{"compound": "Co2FePtNi4Pd4", "space_group": "P1", "method": "HSE06", "density of states within about 0.4 eV of the Fermi level [states/eV per atom]": 0.294, "spin polarisation near the Fermi level [%]": -21.64, "largest spin moment on one atom [μB]": 3.608}
{"compound": "Hf3Ti2Se9Te", "space_group": "#156", "system": "at p = 1.5 GPa", "method": "HSE06", "density of states within about 0.4 eV of the Fermi level [states/eV per atom]": 0.152}
{"compound": "LaY2O4", "space_group": "#63", "system": "(001) plane strained biaxially by +1.5%", "method": "vdW-DF-cx", "remark": "doubtful: the average over energy may be far from the value at the Fermi level itself, and can even change the other way", "density of states within about 0.4 eV of the Fermi level [states/eV per atom]": 0.276}
{"compound": "Nb4MoGa", "space_group": "#124", "method": "r2SCAN", "density of states within about 0.4 eV of the Fermi level [states/eV per atom]": 1.008}
{"compound": "ZnIrBr6", "space_group": "#148", "method": "r2SCAN", "density of states within about 0.4 eV of the Fermi level [states/eV per atom]": 0.566}
{"compound": "SiPtGe", "space_group": "#62", "method": "r²SCAN-L", "density of states within about 0.4 eV of the Fermi level [states/eV per atom]": 0.418}
{"compound": "La3V2N6", "space_group": "#139", "method": "r2SCAN", "density of states within about 0.4 eV of the Fermi level [states/eV per atom]": 0.234}
{"compound": "Ti5Cu6Al", "space_group": "Immm", "system": "+1.6% biaxial strain in the (010) plane, other dimensions held", "method": "r2SCAN", "density of states within about 0.4 eV of the Fermi level [states/eV per atom]": 0.686, "spin polarisation near the Fermi level [%]": 16.38, "largest spin moment on one atom [μB]": 0.988, "energy relative to the unstrained cell [meV/atom]": 6.313, "mean in-plane stress, positive in tension [GPa]": 4.334}
{"compound": "Ca4Zn2N2BiSb", "space_group": "#139", "method": "r2SCAN", "density of states within about 0.4 eV of the Fermi level [states/eV per atom]": 0.109}
{"compound": "Ge5Se7", "space_group": "#12", "method": "LDA", "density of states within about 0.4 eV of the Fermi level [states/eV per atom]": 0.351}
{"compound": "Ba3Mn2O3S4", "space_group": "#173", "method": "PBEsol", "density of states within about 0.4 eV of the Fermi level [states/eV per atom]": 0.380, "spin polarisation near the Fermi level [%]": 30.79, "largest spin moment on one atom [μB]": 3.035}
{"compound": "ScTiHf2Pd12", "space_group": "#139", "system": "-0.5% uniaxial deformation along [100]", "method": "r2SCAN", "density of states within about 0.4 eV of the Fermi level [states/eV per atom]": 0.149, "energy relative to the unstrained cell [meV/atom]": 0.307, "uniaxial stress, positive in tension [GPa]": -1.267}
{"compound": "Nb5Ir7", "space_group": "Pmm2", "system": "at 8 GPa", "method": "mTASK", "remark": "doubtful: the average over energy may be far from the value at the Fermi level itself, and can even change the other way", "density of states within about 0.4 eV of the Fermi level [states/eV per atom]": 0.710}
{"compound": "LaCuS3", "space_group": "#167", "method": "r2SCAN", "density of states within about 0.4 eV of the Fermi level [states/eV per atom]": 0.392}
{"compound": "TaSnSi6C4Ge4", "space_group": "Amm2", "method": "HSE06", "density of states within about 0.4 eV of the Fermi level [states/eV per atom]": 0.212}
{"compound": "B2 FeRh", "space_group": "#221", "method": "r2SCAN", "density of states within about 0.4 eV of the Fermi level [states/eV per atom]": 0.791, "spin polarisation near the Fermi level [%]": -78.82, "largest spin moment on one atom [μB]": 3.440, "expt.": "ordered moment = 3.2 μB (CsCl type, for Fe, antiferromagnetic phase, neutron diffraction)"}
{"compound": "NbPt4Se8Te2", "space_group": "#156", "method": "PBEsol+SOC", "density of states within about 0.4 eV of the Fermi level [states/eV per atom]": 0.403}
{"compound": "Cu5AuAg2In6Sn2", "space_group": "#42", "system": "(010) plane strained biaxially by +1.2%", "method": "r2SCAN", "remark": "doubtful", "density of states within about 0.4 eV of the Fermi level [states/eV per atom]": 0.292, "energy relative to the unstrained cell [meV/atom]": 1.526}
{"compound": "Pt3ZrTeSe7", "space_group": "#156", "method": "rev-vdW-DF2", "density of states within about 0.4 eV of the Fermi level [states/eV per atom]": 0.315}
{"compound": "Cr4MoN3", "space_group": "#194", "method": "LAK", "density of states within about 0.4 eV of the Fermi level [states/eV per atom]": 0.460, "largest spin moment on one atom [μB]": 2.682}
{"compound": "PdAgCuS4", "space_group": "#74", "method": "WC", "remark": "doubtful: the average over energy may be far from the value at the Fermi level itself, and can even change the other way", "density of states within about 0.4 eV of the Fermi level [states/eV per atom]": 0.502}
{"compound": "ZrNbAl6", "space_group": "#38", "system": "fixed ZrNbZn6 cell", "method": "HSE06", "density of states within about 0.4 eV of the Fermi level [states/eV per atom]": 0.414}
{"compound": "CrPd8", "space_group": "#139", "system": "AFM, alternating (001) planes", "method": "r2SCAN", "density of states within about 0.4 eV of the Fermi level [states/eV per atom]": 1.259, "largest spin moment on one atom [μB]": 3.176}
{"compound": "La3Pd4Ag4", "space_group": "#71", "system": "fixed La3Pd4Zn4 cell", "method": "OFR2", "density of states within about 0.4 eV of the Fermi level [states/eV per atom]": 0.464}